Computed values

| crystal | symmetry | system | functional | remark | electron work function [eV] |
|---|---|---|---|---|---|
| Mg$_{4}$Pt$_{2}$PdAg(11$\bar{2}$0) | R$\bar{3}$m | 11.2 Å slab | DFT (r2SCAN) | - | 4.1 |
| Ti3Cu2 | I4/mmm | (110) surface, 8.7 Å film | DFT (PBEsol) | - | 4.3 |
| Au$_{2}$In$_{6}$Sn(10$\bar{1}$0) | P$\bar{3}$m1 | 16.1 Å slab | BEEF-vdW | - | 4.2 |
| TaNbIn(100) | I4mm | 8.7 Å slab | hybrid DFT (HSE06) | - | 3.7 |
| HfTaC$_{2}$(110) | P4/nmm | 4.5 Å slab | r2SCAN+SOC | - | 3.1 |
| ZrCd(001) | P4/nmm | 8.9 Å slab | DFT (PBEsol) | - | 4.1 |
| TiWCr2N2 | P4mm | (110) surface, 8.3 Å film | DFT (LDA) | - | 4.3 |
| Au$_{4}$InSi(100) | P$\bar{1}$ | 13.4 Å slab | DFT (r2SCAN) | doubtful: the cells may differ in a second way, such as a distortion that only some of them made, so their differences needn't come from the stated change | 4.5 |
| TaW(001) | P$\bar{1}$ | 9.1 Å slab | hybrid DFT (HSE06) | - | 4.9 |
| SrLa$_{2}$Cu$_{6}$(10$\bar{1}$0) | P6/mmm | 6.4 Å slab | DFT (PBEsol) | - | 3.4 |
| Ta$_{2}$WMo$_{2}$S$_{10}$ | - | neutral W$_{Ta}$ defect (site 1 of 2) in a sheet, 30-atom simulation cell | hybrid DFT (HSE06) | - | 6.1 |
| Hf$_{2}$AlSi$_{2}$(100) | Immm | 5.7 Å slab | hybrid DFT (HSE06) | - | 4.4 |
| LiO3 | Imm2 | (010) surface, 12.4 Å film | DFT (r2SCAN) | - | 6.5 |
| MgSc$_{2}$O(11$\bar{2}$0) | R3m | 6.4 Å slab | r2SCAN+D3(BJ) | - | 3.1 |
| SrRh$_{2}$Zn | - | film with its surfaces parallel to the (11$\bar{2}$0) planes, ~11 Å thick, indexed on the ordered crystal's axes, outermost Rh replaced by Ru | HISS | - | 3.6 |
| HfTiMnRh(110) | P4mm | 10.9 Å slab | r2SCAN+rVV10 | doubtful | 4.3 |
| BaCaPb(100) | Pnma | 8.8 Å slab | HSE12s | doubtful: the cells may differ in a second way, such as a distortion that only some of them made, so their differences needn't come from the stated change | 3.6 |
| Au$_{2}$Al | - | film with its surfaces parallel to the (001) planes, thickness ≈ 11 Å | DFT (LDA) | - | 5.0 |
| Pt$_{2}$Ag | - | film with its surfaces parallel to the (11$\bar{2}$0) planes, ~12 Å thick ({110} of the parent cubic lattice), outermost Ag replaced by Au | hybrid DFT (HSE06) | - | 5.2 |
| CoMnS$_{3}$(010) | P2$_{1}$/m | 9.8 Å slab | HISS | doubtful | 6.2 |
| AuCuIn(001) | I4/mmm | 20.4 Å slab | hybrid DFT (HSE06) | doubtful | 4.2 |
| MnFe$_{2}$Co$_{3}$(010) | Cmmm | 12.0 Å slab | DFT (r2SCAN) | - | 4.6 |
| YZn$_{2}$Sn$_{2}$(001) | Cmcm | 8.6 Å slab | DFT (PBEsol) | - | 4.0 |
| Zr$_{2}$SbP(11$\bar{2}$0) | P6$_{3}$/mmc | 3.8 Å slab | hybrid DFT (HSE06) | - | 4.6 |
| Sc$_{3}$Cu$_{2}$Al(101) | P4/mmm | 9.2 Å slab | WC | - | 3.0 |
| thorium mononitride | - | film with its surfaces parallel to the (001) planes, thickness of about 13 Å, with substitution of the outermost Th by Sc | DFT (PBEsol) | - | 2.9 |
| BaSrPt$_{2}$Ga$_{2}$(11$\bar{2}$0) | P$\bar{3}$m1 | 8.7 Å slab | optB88-vdW | - | 3.4 |
| CaTi$_{2}$Ir$_{2}$(100) | I4/mmm | 4.2 Å slab | DFT (PBEsol) | - | 3.5 |
| La$_{8}$Ag$_{2}$Al(010) | C2/m | 7.7 Å slab | DFT (PBEsol) | doubtful: the cells may differ in a second way, such as a distortion that only some of them made, so their differences needn't come from the stated change | 3.0 |
| Ag$_{2}$CuIn$_{4}$(001) | C2/m | 10.8 Å slab | HSE12s | - | 4.0 |
| La$_{5}$CoAu$_{2}$(100) | Pbam | 4.5 Å slab | DFT (r2SCAN) | - | 2.7 |
| Fe$_{2}$GeO$_{5}$(001) | Cmcm | 14.2 Å slab | DFT (r2SCAN) | doubtful | 6.4 |